First-principles data

Within r2SCAN, triclinic BaGeO2 (No. 2) is found to have a formation energy of -2.3 eV/atom. Within r²SCAN+U, triclinic Fe2F5 (No. 2) is found to have a volume of 13 Å³/atom.